Calculated properties

Formula & Space group & System & Method & Remark & Result \\
\hline
zinc-blende GaAs & - & point defect Cr$_\text{Ga}$, charge 0, spin 3/2, about C3v symmetry, nucleus: Ga with 4 As at 2.44 to 2.45 Å, 4.1 Å from the atom with the most spin, mean of 3 alike & PBEsol on HSE06 geometries & the isotropic part lacks core polarization & isotropic hf interaction constant a of ⁶⁹Ga 57.6 MHz; axial hyperfine coupling constant b of ⁶⁹Ga (with A∥ = a + 2b) 1.43 MHz \\
wurtzite AlN with In on 8.33% of the cation sites and Gd on 8.33% of the cation sites & - & stress-free, one quasi-random Al40In4Gd4N48 cell & DFT-r2SCAN & - & longitudinal wave velocity along the c axis at constant electric displacement 8.99 km s⁻¹ \\
clean Ge(100)-p(2×2) with buckled dimers & - & gain peak (mostly the umbrella of CH3 bonded to N) in the infrared difference spectrum (after less before, reacting groups only, field normal to the surface, 20 cm-1 line width) of the step Hf(NMe2)4 → Hf(NMe2)3* + NMe2*, computational cell 1.3 nm² in area & r2SCAN+rVV10 & not checked against measurements; the product may have lower forms & IR intensity gained per cell (single-line equivalent at equal height) 2.3 km/mol \\
ordered Mg$_{0.125}$Zn$_{0.875}$Se & F$\bar{4}$3m & point defect Pt$_\text{i}$, ordered phase of the alloy & DFT-HSE06 & a lower state may be missing; spin-orbit coupling matters here, and is left out; less sure for a partly filled d or f shell; the host's gap may be too narrow; this method missed its lab check & (+/0) CTL above the VBM 0.66 eV; (+/0) CTL below the CBM 1.84 eV \\
amorphous In-Ga mixed oxide with a molar In-to-Ga ratio of 3:1 & - & O atom (bonded to 2 In and 2 Ga; 2.64 Å from the defect) at an O vacancy (charge +2; the missing O was bonded to 2 In and 2 Ga; nearest metals Ga at 2.2 Å, Ga at 2.3 Å, In at 2.3 Å, In at 2.4 Å and Ga at 3.6 Å) & DFT-r2SCAN & not checked against measurements; a learned potential made the glass; without the cell's charged background, about 0.2 eV higher per unit of positive charge; with the core hole its sign may differ & O 1s binding energy shift without final-state effects, relative to the O average in the defect-free film 0.25 eV; ΔE$_B$(O 1s, initial state) with respect to the same site in the defect-free cell 0.58 eV \\
amorphous In-Ga mixed oxide with a molar In-to-Ga ratio of 1:1 & - & O atom (bonded to 4 In; 3.12 Å from the defect) at an O vacancy with one H 3.2 Å away (charge -1; as H on metal; the missing O was bonded to 1 In and 2 Ga; the metals nearest to the vacant site are In at 1.7 Å, Ga at 1.7 Å, Ga at 2.2 Å, Ga at 2.6 Å and Ga at 3.5 Å) & LAK on r2SCAN geometries & such values missed their lab check; a learned potential made the glass; metals trap two of the electrons, and in HSE06 such forms are almost never as stable as charge +1; includes a lasting rearrangement of the glass; the sign means little, as η is near 1 & ¹⁷O NMR quadrupolar coupling parameter C_Q 1.02 MHz \\
reaction Rh(CH$_2$CHCH$_2$)(CO)$_2$* → Rh(CH$_2$CHCH)(CO)$_2$* + H* on Si-terminated MnP-type RhSi(011) (axes b < a < c) precovered with 7.6 Cl per nm² & - & slab area 1.58 × 10⁻¹⁴ cm² per cell & harmonic transition-state theory on optB88-vdW//rev-vdW-DF2 & the same calculation in rev-vdW-DF2 missed its lab check on clean surfaces' barriers; the layer rearranges into a higher form than its reference, and a lower one may exist; the barrier may be too low, as DFT didn't follow the whole path; may be too fast, as any rise to the separated fragments isn't counted & log10(k$_f$/s⁻¹) at 200 °C 4.4; log10(k$_f$/s⁻¹) at 300 °C 6.1; log10(k$_f$/s⁻¹) at 400 °C 7.3; log10 of the reactive sticking probability at 300 °C, assuming no blocking by the layer -5.8 \\
amorphous In-Ga-Zn oxide (In:Ga:Zn = 2:1:2) & - & Ga atom (bonded to 4 O; 3.61 Å from the defect) at interstitial H (charge -1; as a hydroxyl; nearest metals In at 2.6 Å, In at 2.6 Å, Zn at 2.8 Å, In at 2.9 Å and Zn at 3.1 Å) & LAK on r2SCAN geometries & such values missed their lab check; a learned potential made the glass; it may ionize in a larger cell; metals trap two of the electrons, and in HSE06 such forms are almost never as stable as charge +1 & nuclear quadrupole coupling constant C_Q of ⁷¹Ga 29.6 MHz \\